- CrMnTe2 [Pmma], relaxed from Pmma: PBEsol E_f 0.02 eV per atom